clean (110) surface of tantalum, surface Ta atom (bonded to 10 Ta, and to B and Cl of the adsorbate; 0.1 Å above the adsorbate-free surface's top heavy atom; one of 2 alike) beside the adsorbed product of the step BCl3 → BCl2* + Cl*, surface concentration Γ = 0.81 nm⁻²; PBEsol ΔSCF on r2SCAN+rVV10 geometries (remark: its lab check passed, but had no case like this; the product may have lower forms); core-level Ta 4f7/2 binding energy (from the Fermi level, calibrated to one measured line) 22.10 eV; core-level Ta 4f7/2 binding-energy shift (relative to the substrate's own line) 0.53 eV